At the r2SCAN meta-GGA level, LaYNiCu [Amm2, No. 38] shows a magnitude of the Cu quadrupole coupling constant of 29.1 MHz and a highest zero-field quadrupole resonance frequency of the Cu nuclei of 14.6 MHz.

At the r2SCAN meta-GGA level, ordered K1.5Na0.5MgPb [Pm, No. 6] shows a magnitude of the Mg quadrupole coupling constant of 17.6 MHz and a highest zero-field quadrupole resonance frequency of the Mg nuclei of 5.29 MHz.